Computed values

Mg2Pd2Pt4B [I4/mmm, #139] / hybrid DFT (HSE06) (remark: doubtful: it includes the strain energy of another functional's geometry) / mixing enthalpy with respect to Fm-3m Mg2Pt6B and Fm-3m Mg2Pd6B -14.95 meV/atom